First-principles data

With DFT (PBEsol), we obtain for Al<sub>3</sub>PSb<sub>2</sub> (No. 119) a Debye temperature from elastic wave velocities of 328.2 K.
Calculations on GaSrGeH (No. 156) with DFT (PBEsol) yield a Debye temperature from elastic wave velocities of 355.2 K.
With PET-OMAD-S (machine-learned potential), we obtain for MgBe7 (P-6m2) a Debye temperature from elastic wave velocities of 993.3 K.
Calculations on KAg<sub>3</sub>Br<sub>4</sub> (potassium silver bromide) (No. 221) with PET-OMAD-S (machine-learned potential) yield a Debye temperature from elastic wave velocities of 157.9 K.
With DFT (PBEsol), we obtain for wurtzite indium(III) nitride (-0.5% uniaxial deformation along [0001]) a Debye temperature from elastic wave velocities of 372.8 K. Measurements on unstrained InN (P63mc) find a Debye temperature of 660 K (calorimetric, fit over narrow temperature range, heat capacity Debye fit).
Calculations on the Ca-Mg-Bi compound CaMg<sub>2</sub>Bi<sub>2</sub> (No. 164) with DFT (PBEsol) yield a Debye temperature from elastic wave velocities of 219.3 K.
With DFT (PBEsol), we obtain for In3AlP4 (P-4m2) a Debye temperature from elastic wave velocities of 329.2 K.
Calculations on the Nb-Mo compound Nb<sub>2</sub>Mo (No. 164) with r2SCAN meta-GGA yield a Debye temperature from elastic wave velocities of 319.0 K.
Calculations on the Nb-Mo compound NbMo (No. 129) ((2+2) SL) with DFT (PBEsol) yield a Debye temperature from elastic wave velocities of 410.1 K. Experimentally, Nb0.5Mo0.5 (alloy, bcc, Im-3m) has a Debye temperature of 380 K (calorimetric).
Calculations on CdZnSe2 (P-4m2) with DFT (PBEsol) yield a Debye temperature from elastic wave velocities of 220.6 K.
Calculations on the Pd-Zn compound PdZn (No. 123) (cell parameters taken from NiZn) with DFT (PBE) yield a Debye temperature from elastic wave velocities of 435.7 K.
With DFT (PBEsol), we obtain for W<sub>2</sub>CSi (No. 187) a Debye temperature from elastic wave velocities of 514.8 K.
With DFT (PBEsol), we obtain for ordered Sc<sub>0.5</sub>In<sub>0.5</sub>N (No. 166) a Debye temperature from elastic wave velocities of 621.8 K.
Calculations on ordered In<sub>0.5</sub>Al<sub>0.5</sub>N (No. 156) with DFT (PBEsol) yield a Debye temperature from elastic wave velocities of 527.1 K.
With DFT (PBEsol), we obtain for AlInPSb (No. 156) a Debye temperature from elastic wave velocities of 263.7 K.
With DFT (PBEsol), we obtain for ordered Cd<sub>0.5</sub>Zn<sub>0.5</sub>Te (No. 115) a Debye temperature from elastic wave velocities of 187.9 K.